| Crystal | System | Method | Remark | Result |
|---|---|---|---|---|
| loss of one I atom from adsorbed SiI2CH2CHCH2 to the surface, forming SiICH2CHCH2* and I*, on Si-terminated CoSi2(111) | - | RPBE//rev-vdW-DF2 | - | ETS − EIS, with the adsorbed reactant as initial state 0.22 eV |
| reaction AlH2(N(CH3)2)* → AlH2* + N(CH3)2* on Al-terminated θ-CuAl2(001) | - | rev-vdW-DF2 | this method missed its lab check | ETS − EIS, with the adsorbed reactant as initial state 0.97 eV; TS energy vs. gas-phase reactant -1.31 eV |
| reaction Ru(acac)3* → Ru(acac)2* + acac* on Al-terminated RuAl(100) precovered with 1.2 acac per nm² | 1.61 nm² cell, acac: acetylacetonate | optB88-vdW//rev-vdW-DF2 | the same calculation in rev-vdW-DF2 missed its lab check on clean surfaces' barriers; the path may rise further; only an estimate, as no saddle converged | ETS − EIS, with the adsorbed reactant as initial state 0.00 eV |
| decomposition of surface-bound CH3NC(CH3)O to surface-bound CH3NC(CH2)O and hydrogen adatom on Ru(10-11) | - | optB88-vdW//rev-vdW-DF2 | the same calculation in rev-vdW-DF2 missed its lab check | ETS − EIS, with the adsorbed reactant as initial state 0.62 eV |
| the reaction MoO2Cl2* → MoO2Cl* + Cl* on Si-terminated tetragonal MoSi2(112) | - | rev-vdW-DF2 | this method missed its lab check | ETS − EIS, with the adsorbed reactant as initial state 0.19 eV; TS energy vs. gas-phase reactant -2.78 eV |
| the reaction Pt(CH2)(CH3)* → Pt(CH3)* + CH2* on Si-terminated PtSi(011) (axes b < a < c) | - | r2SCAN+rVV10//rev-vdW-DF2 | the same calculation in rev-vdW-DF2 missed its lab check | ETS − EIS, with the adsorbed reactant as initial state 0.44 eV |
| reaction cyclo[C(CH2CH3)(SiH)CHCHCHCH]* → (EtCp)* + SiH* on Ni/Si-terminated NiSi(010) (axes b < a < c) | - | rev-vdW-DF2 | this method missed its lab check | ETS − EIS, with the adsorbed reactant as initial state 0.72 eV |
| decomposition of surface-bound CH3N to surface-bound CH2N and hydrogen adatom on Ir(111) | - | r2SCAN+rVV10//rev-vdW-DF2 | the same calculation in rev-vdW-DF2 missed its lab check | ETS − EIS, with the adsorbed reactant as initial state 0.92 eV |
| decomposition of surface-bound CHC to surface-bound C2 and hydrogen adatom on Mo(321) | - | r2SCAN+rVV10//rev-vdW-DF2 | the same calculation in rev-vdW-DF2 missed its lab check | ETS − EIS, with the adsorbed reactant as initial state 0.73 eV |
| the reaction Co(Me-amd)2* → Co(CH3NC(CH3)NCH2)(Me-amd)* + H* on Co/Si-terminated CoSi(100) precovered with 6.4 Cl per nm² | 1.56 nm² cell, Me-amd: N,N'-dimethylacetamidinate | rev-vdW-DF2 | this method missed its lab check on clean surfaces' barriers | ETS − EIS, with the adsorbed reactant as initial state 1.20 eV; TS energy vs. gas-phase reactant -1.36 eV |
| the reaction SiCl3* → SiCl2* + Cl* on Si-terminated TiSi(210) (axes b < c < a) | - | RPBE//rev-vdW-DF2 | - | ETS − EIS, with the adsorbed reactant as initial state 0.12 eV |
| surface reaction CH3CHO* → CH3CO* + H* on the Si-terminated IrSi(011) surface (axes b < a < c) | - | rev-vdW-DF2 | this method missed its lab check | ETS − EIS, with the adsorbed reactant as initial state 0.55 eV; TS energy vs. gas-phase reactant -1.12 eV |
| the reaction CHNH2* → CHNH* + H* on Si-terminated C49-TiSi2(021) (axes a < c < b) | - | optB88-vdW//rev-vdW-DF2 | the same calculation in rev-vdW-DF2 missed its lab check; the surface itself rearranges | ETS − EIS, with the adsorbed reactant as initial state 0.88 eV |
| reaction Ni(CH2CHCH)(Cp)* → Ni(Cp)* + CH2CHCH* on Si-terminated NiSi2(111) | - | r2SCAN+rVV10//rev-vdW-DF2 | the same calculation in rev-vdW-DF2 missed its lab check; DFT didn't follow the whole path | ETS − EIS, with the adsorbed reactant as initial state 0.22 eV |
| dissociation step *SiBr3CH3 → *SiBr3 + *CH3 on the (110) facet of W | - | optB88-vdW//rev-vdW-DF2 | the same calculation in rev-vdW-DF2 missed its lab check; the path may rise further; only an estimate, as no saddle converged; further bonds break past the saddle | ETS − EIS, with the adsorbed reactant as initial state 0.11 eV; TS energy vs. gas-phase reactant -0.84 eV |
| decomposition of surface-bound CCCHCCHO to surface-bound CCCHCCO and hydrogen adatom on Cu(111) | - | optB88-vdW//rev-vdW-DF2 | the same calculation in rev-vdW-DF2 missed its lab check | ETS − EIS, with the adsorbed reactant as initial state 1.15 eV |
| the reaction BC* → B* + C* on Al/Sc-terminated Al3Sc(111) | - | r2SCAN+rVV10//rev-vdW-DF2 | the same calculation in rev-vdW-DF2 missed its lab check | ETS − EIS, with the adsorbed reactant as initial state 1.18 eV |
| Ta(cyclo[CCHCHCHCH])(CO)4* → Ta(CO)4* + cyclo[CCHCHCHCH]* on Si-terminated TaSi2(10-12) | - | RPBE//rev-vdW-DF2 | the surface itself rearranges; the barrier may be far too high, as the path may not begin at the reactant's lowest pose | ETS − EIS, with the adsorbed reactant as initial state 0.30 eV |
| AlBrI* -> AlI* + Br* on γ-TiAl(110) with Al termination | - | r2SCAN+rVV10//rev-vdW-DF2 | the same calculation in rev-vdW-DF2 missed its lab check; the slab's lower magnetic state isn't used | ETS − EIS, with the adsorbed reactant as initial state 0.34 eV |
| surface reaction Mo(NH3)Cl2(ads) → MoCl2(ads) + NH3(ads) on Mo/N-terminated β-Mo2N(001) | - | optB88-vdW//rev-vdW-DF2 | the same calculation in rev-vdW-DF2 missed its lab check | ETS − EIS, with the adsorbed reactant as initial state 0.84 eV |
| reaction Rh(cod)(Cp)* → Rh(cod)* + (Cp)* on Rh(111) precovered with 5.1 H per nm² | 1.57 nm² cell, cod: 1,5-cyclooctadiene | r2SCAN+rVV10//rev-vdW-DF2 | the same calculation in rev-vdW-DF2 missed its lab check on clean surfaces' barriers; the path may rise further; only an estimate, as no saddle converged; the slab's lower magnetic state isn't used | ETS − EIS, with the adsorbed reactant as initial state 0.56 eV |
| the reaction Ta(N(CH3)2)3* → Ta(N(CH3)2)2* + N(CH3)2* on N-terminated ε-TaN(10-11) | - | rev-vdW-DF2 | this method missed its lab check | ETS − EIS, with the adsorbed reactant as initial state 0.56 eV |
| reaction AlH(Cp)* → AlH* + (Cp)* on Al/Co-terminated CoAl(110) | - | RPBE//rev-vdW-DF2 | - | ETS − EIS, with the adsorbed reactant as initial state 0.63 eV |
| dissociation step *CH3NH → *CH3 + *NH on the (111) facet of Ni | - | RPBE//rev-vdW-DF2 | - | ETS − EIS, with the adsorbed reactant as initial state 1.30 eV |